{"compound": "YTiGe", "space_group": "P4/nmm", "method": "r2SCAN", "yttrium 4d density of states at the Fermi energy per eV per yttrium atom": 0.49, "titanium 3d density of states at the Fermi energy per eV per titanium atom": 0.45, "germanium 4s density of states at the Fermi energy per eV per germanium atom": 0.004, "germanium 4p density of states at the Fermi energy per eV per germanium atom": 0.090}